According to r²SCAN+U, Li2Mn2Si4O11 (P-1) has a total magnetic moment per atom of 0.0 Bohr magnetons per atom.
At the r2SCAN level, LiBiW2O8 (P2/c) shows an occupation n_2p per O atom of 4.9 and a band center ε_2p − E_VBM of occupied O states of -3.42 eV.